First-principles data

* vanadium tantalum oxide (VTaO$_{4}$) (I4$_{1}$md, tetragonal): revTPSS net magnetic moment μ 0.33 μB/atom